Calculated properties

## Mo (space group Im-3m), in uniaxial strain normal to (100), lateral lattice held
DFT (r2SCAN) results
remark: past the first instability in r2SCAN
Cauchy stress at 12% tensile strain: 39.2 GPa
Cauchy stress at 15% tensile strain: 43.5 GPa
Cauchy stress at 18% tensile strain: 45.7 GPa
Cauchy stress at 21% tensile strain: 47.0 GPa
Cauchy stress at 24% tensile strain: 47.7 GPa
Cauchy stress at 27% tensile strain: 47.7 GPa

## Si (space group Fd-3m), strained along the (110) plane normal, no lateral cell relaxation
DFT (r2SCAN) results
Cauchy stress at 18% tensile strain: 21.4 GPa
Cauchy stress at 21% tensile strain: 22.6 GPa
Cauchy stress at 24% tensile strain: 23.2 GPa
Cauchy stress at 27% tensile strain: 23.2 GPa
Cauchy stress at 30% tensile strain: 22.9 GPa
Cauchy stress at 33% tensile strain: 22.3 GPa

## TaN (space group P-6m2), WC-type, uniaxial tension along [10-11], other stress components relaxed
RPBE results
Cauchy stress at 12.5% tensile strain: 32.8 GPa
Cauchy stress at 13.8% tensile strain: 31.5 GPa
Cauchy stress at 15% tensile strain: 30.5 GPa

## NiAl (space group Pm-3m), strained along the (111) plane normal, no lateral cell relaxation
DFT (r2SCAN) results
remark: past the first instability in r2SCAN
Cauchy stress at 15% tensile strain: 27.3 GPa
Cauchy stress at 18% tensile strain: 28.7 GPa
Cauchy stress at 21% tensile strain: 29.4 GPa
Cauchy stress at 24% tensile strain: 29.7 GPa
Cauchy stress at 27% tensile strain: 29.8 GPa
Cauchy stress at 30% tensile strain: 29.7 GPa